First-principles data

[DD-PBE0 on HSE06 geometries] monoclinic hafnium dioxide, Mo replacing Hf, charge -1, spin 3/2, about C1 symmetry, nucleus: O with 2 Hf at 2.02 to 2.10 Å and 1 Mo at 2.11 Å, 2.11 Å from the atom with the most spin: a_iso(¹⁷O) = 2.23 MHz, anisotropic part b of the ¹⁷O hyperfine interaction (A∥ = a_iso + 2b) = 1.32 MHz, eQV_zz/h at the ¹⁷O nucleus = -2.05 MHz, net unpaired spin inside the atomic Voronoi polyhedron = 0.071 electrons
[DD-PBE0 on HSE06 geometries] α-quartz silicon dioxide, P replacing Si adjacent to a Si vacancy defect, charge 0, spin 1/2, about C1 symmetry, nucleus: O with 2 Si at 1.67 Å, part of the defect, 2.86 Å from the atom with the most spin: a_iso(¹⁷O) = 0.68 MHz, anisotropic part b of the ¹⁷O hyperfine interaction (A∥ = a_iso + 2b) = -0.34 MHz, eQV_zz/h at the ¹⁷O nucleus = -8.03 MHz, net unpaired spin inside the atomic Voronoi polyhedron = -0.001 electrons